AlCuCo₂ (space group P4/mmm) was studied in revTPSS (remark: doubtful), where its average vF equals 2.108 10⁵ m/s.
NaCl-type LaSe (at 6 GPa) was studied in PET-OMat-S (machine-learned potential) (remark: without LO-TO splitting), where its maximum zone-center phonon frequency (no LO-TO splitting) equals 201 cm⁻¹.
Within HSE06@PBE, alpha-NaOH (space group Cmcm) is found to have a calculated band gap Eg of 4.54 eV.
AuTm (space group Pm3̄m) (in the TmHg lattice) was studied in PBE, where its magnetic moment equals 0.65 μB per atom.
Hg₃S₂Se (space group P3m1) (in the Cd₃S₂Se lattice) was studied in LDA (remark: without LO-TO splitting), where its maximum zone-center phonon frequency (no LO-TO splitting) equals 297 cm⁻¹.
Within PBEsol, NiLi (space group Pm3̄m) is found to have an average vF of 3.647 10⁵ m/s.
Nb₂TaPO₁₀ (space group P4mm) was studied in PBEsol, where its direction-averaged hole mass mh (harmonic mean) equals 1.524 mₑ.
alpha-BeO was studied in HSE06@PBE, where its calculated band gap Eg equals 9.51 eV. As measured, BeO (P63mc) has a band gap of 10.59 eV (wurtzite).
FeV₅Mg₃ (space group C2) was studied in PBE, where its maximum local spin moment equals 1.780 Bohr magnetons.
Ge₂SSe (space group Pmn2₁) was studied in mBJ, where its direction-averaged hole mass mh (harmonic mean) equals 0.417 mₑ.
Within PBEsol, VTaK₂O₆ (space group Fm3̄m) is found to have a D_calc of 5.769 g/cc, an average nearest-neighbor distance ⟨dNN⟩ of 2.070 Å, a lattice parameter a of 7.761 Å and an average distance from the V site to its 6 nearest neighbors of 1.888 Å.
Within PBE, a two-dimensional (2D) nanosheet of SnMoS₄ (in the VSnS₄ lattice) is found to have an average nearest-neighbor distance ⟨dNN⟩ of 2.445 Å, a vertical distance between the top and bottom atoms of 2.924 Å and an average distance from the Mo site to its 6 nearest neighbors of 2.434 Å.